[r2SCAN+rVV10] H-saturated Ge(100)-(2×1) dimer surface, one H per dimer atom, reaction Ge-H* + Zr(NMe2)4 → Ge-NMe2* + ZrH(NMe2)3 (ligand's swap with surface hydrogen), 1.28 nm² supercell (remark: not checked against measurements): forward reaction barrier from the adsorbed state = 0.68 eV, energy of the transition state above the separated reactants = -0.02 eV, backward barrier from the adsorbed products = 0.33 eV, effective energy barrier including the desorption step (largest climb from any state to any later state) = 1.50 eV